Computed values

Br on the P site (site 1 of 3) in tetragonal zinc phosphide (1/16 substitution) was studied in hybrid DFT (HSE06), where its calculated max. energy gap near E<sub>F</sub> equals 0.882 eV and its calculated energy of the lowest unoccupied state relative to the highest occupied state equals 0.000 eV. When undoped Zn3P2 (tetragonal, P42/nmc) is measured, the band gap is 1.5 eV (direct). Within AM05, Te on the Ca site in cubic calcium fluoride (1/8 substitution) (remark: doubtful: it includes the strain energy of another functional's geometry) is found to have a substitution energy E<sub>sub</sub> of 9.5 eV. A (110) film of TiRu (about 9 Å thick) was studied in DFT (LDA), where its mean density of states in a window of roughly ±0.2 eV centred on E<sub>F</sub> equals 0.717 states/eV per atom. A neutral Mn vacancy in orthorhombic Ba<sub>2</sub>MnS<sub>3</sub> in Pnma (48-atom supercell) was studied in r²SCAN+rVV10 (remark: not the ground state), where its total magnetic moment per cell equals 33 μB and its maximum spin magnetic moment on a single atom equals 4.267 μB. Within hybrid DFT (HSE06), Se on the Mo site in cubic BaMoO<sub>3</sub> (1/8 substitution) (remark: doubtful: the cell's symmetry or starting geometry may have kept it from a lower structure) is found to have a substitution energy E<sub>sub</sub> of 5.9 eV. The (110) surface of Ta5Mn4Rh in P4/mmm (8.5 Å film) was studied in HSE12s, where its calculated band-gap energy equals 0.0 eV. monoclinic Sc<sub>2</sub>Zr<sub>2</sub>Se<sub>3</sub>S<sub>3</sub> in Pm was studied in hybrid DFT (HSE06), where its mean density of states in a window of roughly ±0.4 eV centred on E<sub>F</sub> equals 0.217 states/eV per atom and its E<sub>mix</sub> (ref. ScZrSe<sub>3</sub> and ScZrS<sub>3</sub>, both P-6c2) equals 3.878 meV per atom. The (11-20) surface of GdB2 in P6/mmm (4.9 Å film) was studied in DFT-PBEsol, where its mean density of states in a window of roughly ±0.2 eV centred on E<sub>F</sub> equals 0.686 states/eV per atom, its spin polarization ratio near the Fermi energy equals -1.73 % and its maximum spin magnetic moment on a single atom equals 6.988 μB.